First-principles data

We ran r2SCAN+rVV10 on the reaction O-H* + HfI4 → O-HfI3* + HI at a full inhibitor layer of butylphosphonic acid (bound by BuPO3H2 + OH* → PC4H10O3* + H2O; 3.4 per nm²), less one molecule per cell, on amorphous SiO2 with 4.1 OH per nm² (1.45 nm² cell) (remark: an unconfirmed saddle; one patch of a glass that a learned potential made; the slab has a lower form) and found that its d(H–I) of the reacting pair at the TS is 1.68 Å, its d(Hf–O) of the reacting pair at the TS is 2.12 Å, its d(O–H) of the reacting pair at the TS is 1.67 Å and its d(Hf–I) of the reacting pair at the TS is 3.09 Å.